Computed values

The (100) surface of Cd6S5Te in C2 (6.3 Å film) was studied in HSE06@PBE, where its theoretical band gap equals 2.3 eV. Al4In2N5As in P1 was studied in HSE06 hybrid DFT, where its theoretical band gap equals 2.1 eV. Within mBEEF, PtCo2(100) surface in Pnma, orthorhombic (10.3 Å film) is found to have a theoretical band gap of 0.0 eV. Within HSE06 hybrid DFT, Zn2Ni6C in Fm-3m, cubic is found to have a theoretical band gap of 0.0 eV.